First-principles data

Task: estimate the rev-vdW-DF2 result for solid Zr(C9H16NO2)2(NEt2)2 (C9H16NO2 has SMILES COCCCN=C(C)C=C(C)[O-]) (molecular crystal, space group C2/c, 2 formula units per primitive cell).
Answer: ρ 1.245 g/cm³ and unit-cell length along the unique axis 9.705 Å